With DFT-HSE06, we obtain for rhombohedral InGeTe2 in R-3m, No. 166 (+3% biaxial strain in the (0001) plane) a DOS near EF (about ±0.2 eV) of 0.383 states/eV per atom, a mean magnitude of the group velocity on the Fermi surface of 8.508 10⁵ m/s, a strain energy per atom of 10.85 meV per atom and a mean in-plane normal stress in the tension-positive convention of 2.081 GPa.